First-principles data

MACE-MPA-0 (machine-learned potential) gives Ge at the Sb position in SrCuSb (space group P6_3/mmc, no. 194) (1 in every 8 substituted) a ΔE_sub of 0.87 eV.
PET-OMat-S (machine-learned potential) predicts that Sc2FeCoO6 (space group R3, no. 146) has a Hill shear modulus of 82.87 GPa, a Hill Young's modulus EH of 214.8 GPa, a second-order elastic constant C11 of 294.2 GPa, a second-order elastic constant C12 of 149.4 GPa, a second-order elastic constant C13 of 111.8 GPa and a second-order elastic constant C33 of 257.6 GPa.
PBE0@PBE gives an atomically thin sheet of SnGeS4 (space group P2/m, no. 10) (N = 3 layers) a computed band gap Eg of 2.31 eV.
PBE predicts that P at the S position in β-NaS (1 in every 16 substituted) has a ΔE_sub of 1.67 eV.
PBEsol predicts that Zr3TiCo4Sb4 (space group P-43m, no. 215) has an effective mass of electrons of 1.77 mₑ.
PBEsol gives a (10-10) film of RuAl2 (about 15 Å thick ({211} on the underlying cubic axes), with Mg for the outermost Al) a vacuum work function of 3.68 eV.
PBE+D3(BJ) predicts that Cr at the Mo position (next to 5 S and 1 Se) in W2Mo2S5Se3 (space group Cm, no. 8) (1 in every 4 substituted) (remark: doubtful) has a computed largest eigenvalue gap in the neighborhood of the Fermi level of 0.655 eV and a computed ε(lowest unoccupied) − ε(highest occupied) of 0.655 eV.
PBE predicts that As at the Te position in a sheet of Sb2Se2Te (1 in every 7 substituted) has a vacuum work function of 5.46 eV.
RPBE predicts that a film, in (001) orientation, of Pt2Ni3Cu (t_film ≈ 12 Å, surface ∥ parent {101}_tet, Co replacing the outermost Ni) has a vacuum work function of 5.08 eV.
HSE06@PBE gives Ta2O5 (space group Cmmm, no. 65) (with +1.5% equibiaxial strain applied parallel to (001)) a computed largest eigenvalue gap in the neighborhood of the Fermi level of 3.932 eV and a computed ε(lowest unoccupied) − ε(highest occupied) of 3.932 eV. As measured, unstrained Ta2O5 (phase not stated) has a band gap of 4.0 eV (approximate).
PBEsol predicts that YAl3N4(11-20) (space group P3m1, no. 156) (thickness t = 6.5 Å) has a valence band maximum below the vacuum level of 4.56 eV.
r²SCAN+D3(BJ) predicts that a neutral Te vacancy (site 2 of 4) in a sheet of Bi2Sb2SeSTe4 (20-atom supercell) (remark: doubtful) has a vacuum work function of 5.07 eV.